Simulation summary

| Crystal | Symmetry | System | Functional | Remark | Result |
|---|---|---|---|---|---|
| hexagonal Au2 Ga1 Sr1(112̄0) slab | No. 194 | 11.3-Å-thick slab | r²SCAN | doubtful | density of states within about 0.2 eV of the Fermi level 0.571 states/eV per atom |
| Al1 Co2 Si1 | - | slab cut parallel to the (110) plane, ca. 8 Å thick, in the ordered crystal's own setting, outermost Al sites occupied by Ga | GGA-PBEsol | - | mean distance to the nearest neighbour 2.351 Å; height between the outermost atoms 5.931 Å; distance from a replaced site to the nearest atom of the rest of the film 2.535 Å |
| orthorhombic Cs2 Hf1 Li2 Se4 | No. 21 | neutral point defect Li_Hf, 36 atoms per supercell | BLYP | doubtful: the moment doesn't fit the electron count, so bands are partly filled on this k-mesh | net spin moment of the cell 2.523 μB; largest spin moment on one atom 0.602 μB |
| tetragonal Pd2 Y3 Zn1 | No. 123 | point defect Li_Pd, on 1 of 8 sublattice sites | r2SCAN+rVV10 | - | density of states within about 0.4 eV of the Fermi level 0.633 states/eV per atom |
| tetragonal Pb3 Se4 Sn1(100) slab | No. 139 | 6.1-Å-thick slab | PET-OMat-S (machine-learned potential) | - | surface energy 0.09 J/m² |
| rhombohedral Cu2 Ga1 Pd1 Sc4(101̄0) slab | No. 166 | 6.6-Å-thick slab | r²SCAN | - | calculated band gap 0.00 eV |
| orthorhombic Cu5 Ru1 Ti6(010) slab | No. 35 | 6.5-Å-thick slab | DFT-LDA | - | work function 4.03 eV |
| rhombohedral In1 S2 Sc1 | No. 166 | point defect Pb_In, on 1 of 7 sublattice sites | SCAN0 | - | calculated gap between filled and empty levels 0.000 eV |